Calculated properties

r2SCAN on HSE06 geometries predicts that a N–N defect pair (N_{O}–N_{O}) in monoclinic zirconium(IV) oxide [P2_1/c, #14] (charge +1, spin 1/2, on the O site with 3 Zr at a mean 2.09 Å and the O site with 3 Zr at a mean 2.09 Å, about C1 symmetry, nucleus: N with 1 N at 1.35 Å and 3 Zr at 2.21 to 2.22 Å, part of the defect, 1.35 Å from the atom with the most spin) has an atomic spin population (Voronoi partitioning) of 0.248 electrons.
r2SCAN on HSE06 geometries gives a Co-for-Sn substitution (Co_{Sn}) in rutile tin(IV) oxide (charge +1, spin 1, about C2v symmetry, nucleus: Co with 6 O at 1.81 to 1.99 Å, part of the defect and with the most spin) (remark: the ground state is unsure) an atomic spin population (Voronoi partitioning) of 0.784 electrons.
PBEsol on HSE06 geometries gives a Zr–Zr defect pair (Zr_{Hf}–Zr_{Hf}) in monoclinic hafnium(IV) oxide [P2_1/c, #14] (charge -1, spin 1/2, about C1 symmetry, nucleus: Hf with 7 O at 2.05 to 2.24 Å, 3.43 Å from the atom with the most spin) an atomic spin population (Voronoi partitioning) of 0.028 electrons.
PBEsol on HSE06 geometries predicts that Ag on Ti's site in rutile TiO2 [P42/mnm] (charge -2, spin 1/2, about C2h symmetry, nucleus: Ag with 6 O at 2.10 to 2.30 Å, part of the defect and with the most spin) has an atomic spin population (Voronoi partitioning) of 0.412 electrons.
DD-PBE0 on HSE06 geometries gives a H–P defect pair (H_{i}–P_{Si}) in 3C-carborundum (3C polytype, charge +1, spin 1/2, about C3v symmetry, nucleus: P with 1 H at 1.72 Å and 3 C at 1.77 Å, part of the defect and with the most spin) (remark: this charge is never the stable one) an atomic spin population (Voronoi partitioning) of 0.354 electrons.
HSE06 predicts that a Hf-for-Ga substitution (Hf_{Ga}) in gallium monophosphide (charge -1, spin 1, about C3v symmetry, nucleus: Hf with 4 P at 2.48 to 2.49 Å, part of the defect and with the most spin) has an atomic spin population (Voronoi partitioning) of 0.940 electrons, a PAW-sphere s spin population of the atom of 0.005 electrons, an integrated p spin density inside the atomic PAW sphere of 0.004 electrons and an atomic d spin population ρd (PAW sphere) of 0.659 electrons.
HSE06 predicts that a Pd-for-Si substitution (Pd_{Si}) in beta-trisilicon tetranitride (charge -3, spin 1/2, about C1 symmetry, nucleus: Si with 4 N at 1.65 to 1.77 Å, 3.22 Å from the atom with the most spin) has an atomic spin population (Voronoi partitioning) of 0.006 electrons, a PAW-sphere s spin population of the atom of -0.001 electrons, an integrated p spin density inside the atomic PAW sphere of 0.001 electrons and an atomic d spin population ρd (PAW sphere) of 0.003 electrons.
DD-PBE0 on HSE06 geometries gives a Fe-for-La substitution (Fe_{La}) in hexagonal lanthanum sesquioxide (charge +3, spin 2, about C1 symmetry, nucleus: Fe with 4 O at 1.70 to 1.73 Å, part of the defect and with the most spin) (remark: this charge is never the stable one; a lower, rearranged state exists) an atomic spin population (Voronoi partitioning) of 2.537 electrons.
DD-PBE0 on HSE06 geometries gives In on Si's site next to interstitial Cr in diamond cubic Si [Fd-3m] (charge +1, spin 2, about Cs symmetry, nucleus: Si with 3 Si at 2.34 to 2.37 Å, 1 In at 2.58 Å and 1 Cr at 2.85 Å, 2.85 Å from the atom with the most spin) an atomic spin population (Voronoi partitioning) of 0.060 electrons.
PBEsol on HSE06 geometries predicts that a substitutional Mn impurity at the Y site in cubic Y$_{2}$O$_{3}$ (charge +1, spin 3/2, on the Y site with 6 O at a mean 2.28 Å, about S6 symmetry, nucleus: Y with 6 O at 2.24 to 2.37 Å, 3.44 Å from the atom with the most spin, mean of 6 alike) has an atomic spin population (Voronoi partitioning) of 0.004 electrons.
HSE06 gives Ag on Ga's site in zinc-blende GaAs [F-43m] (charge -1, spin 1/2, about C1 symmetry, nucleus: Ga with 4 As at 2.43 to 2.47 Å, 2.43 Å from the atom with the most spin) (remark: sensitive to the k-mesh) an atomic spin population (Voronoi partitioning) of 0.009 electrons, a PAW-sphere s spin population of the atom of -0.002 electrons, an integrated p spin density inside the atomic PAW sphere of 0.001 electrons and an atomic d spin population ρd (PAW sphere) of 0.007 electrons.
PBEsol on HSE06 geometries predicts that Ti on Al's site next to Zn on Al's site in wurtzite AlN [P63mc] (charge -1, spin 1/2, about Cs symmetry, nucleus: Ti with 4 N at 1.90 to 2.10 Å, part of the defect and with the most spin) has an atomic spin population (Voronoi partitioning) of 0.796 electrons.
DD-PBE0 on HSE06 geometries predicts that a Ta–Sc defect pair (Ta_{Hf}–Sc_{Hf}) in hafnium zirconate [Pc, #7] (polar orthorhombic phase, Hf and Zr in alternate (001) planes, charge -1, spin 1/2, about C1 symmetry, nucleus: Sc with 7 O at 2.07 to 2.39 Å, part of the defect, 3.52 Å from the atom with the most spin) has an atomic spin population (Voronoi partitioning) of 0.001 electrons.
PBEsol on HSE06 geometries gives an Y–Cl defect pair (Y_{Al}–Cl_{O}) in sapphire (aluminum(III) oxide) (charge 0, spin 1/2, about C1 symmetry, nucleus: Al with 6 O at 1.83 to 2.02 Å, 2.89 Å from the atom with the most spin) (remark: this charge is never the stable one) an atomic spin population (Voronoi partitioning) of 0.009 electrons.
r2SCAN on HSE06 geometries predicts that a Fe-for-Mg substitution (Fe_{Mg}) in magnesium monoxide (charge 0, spin 2, about C2h symmetry, nucleus: Fe with 6 O at 2.12 to 2.15 Å, part of the defect and with the most spin) has an atomic spin population (Voronoi partitioning) of 3.622 electrons.
r2SCAN on HSE06 geometries gives an O–Al defect pair (O_{C}–Al_{C}) in diamond (carbon) (charge -2, spin 1/2, about C1 symmetry, nucleus: C with 3 C at 1.47 to 1.54 Å and 1 Al at 2.21 Å, 2.92 Å from the atom with the most spin) an atomic spin population (Voronoi partitioning) of 0.040 electrons.
PBEsol on HSE06 geometries predicts that a Ge–Fe defect pair (Ge_{Ga}–Fe_{Ga}) in beta-gallium sesquioxide [C2/m, #12] (charge +1, spin 5/2, on the Ga site with 4 O at a mean 1.84 Å and the Ga site with 6 O at a mean 2.00 Å, about C1 symmetry, nucleus: Ge with 4 O at 1.75 to 1.77 Å, part of the defect, 3.51 Å from the atom with the most spin) has an atomic spin population (Voronoi partitioning) of 0.004 electrons.
r2SCAN on HSE06 geometries gives a Hf–F defect pair (Hf_{Si}–F_{O}) in low quartz (silicon(IV) oxide) (charge 0, spin 1/2, about C1 symmetry, nucleus: F with 1 Hf at 1.99 Å and 1 Si at 2.18 Å, part of the defect, 2.18 Å from the atom with the most spin) (remark: this charge is never the stable one) an atomic spin population (Voronoi partitioning) of 0.130 electrons.
r2SCAN on HSE06 geometries gives a Mn–Al defect pair (Mn_{Ga}–Al_{Ga}) in gallium mononitride (charge +1, spin 3/2, about C1 symmetry, nucleus: Mn with 4 N at 1.87 to 1.93 Å, part of the defect and with the most spin) an atomic spin population (Voronoi partitioning) of 2.905 electrons.
PBEsol on HSE06 geometries gives Ga on In's site next to Mo on In's site in bixbyite In2O3 [Ia-3] (charge +2, spin 1/2, on the In site with 6 O at a mean 2.19 Å and the In site with 6 O at a mean 2.19 Å, about C1 symmetry, nucleus: Mo with 6 O at 1.82 to 2.21 Å, part of the defect and with the most spin) an atomic spin population (Voronoi partitioning) of 0.622 electrons.
HSE06 predicts that a B–Al defect pair (B_{Si}–Al_{Si}) in sinoite (disilicon dinitride oxide) (charge -1, spin 1/2, about C1 symmetry, nucleus: Si with 1 O at 1.61 Å and 3 N at 1.74 Å, 4.0 Å from the atom with the most spin) has an atomic spin population (Voronoi partitioning) of 0.002 electrons, a PAW-sphere s spin population of the atom of 0.001 electrons, an integrated p spin density inside the atomic PAW sphere of 0.002 electrons and an atomic d spin population ρd (PAW sphere) of 0.001 electrons.
DD-PBE0 on HSE06 geometries gives a substitutional Hg impurity (Hg_{Ge}) in germanium (at the measured lattice, charge 0, spin 1, about C3v symmetry, nucleus: Ge with 4 Ge at 2.44 to 2.45 Å, 6.24 Å from the atom with the most spin, mean of 3 alike) (remark: the ground state is unsure; probably depends on the cell's size; sensitive to the k-mesh) an atomic spin population (Voronoi partitioning) of 0.020 electrons.